DFT results

| crystal | space group | system | theory | result |
|---|---|---|---|---|
| zinc-blende InSb | F-43m | P substituting for Sb, 1 in 16 | GGA-PBE | a-axis length 6.595 Å; ⟨d_NN⟩ (dopant site, 4-fold coordination) 2.642 Å; relative variation of the volume per atom -1.992 % |
| MgSc2Se4 | I41/amd | - | GGA-PBEsol | a-axis length 7.848 Å; unit cell dimension c 11.08 Å |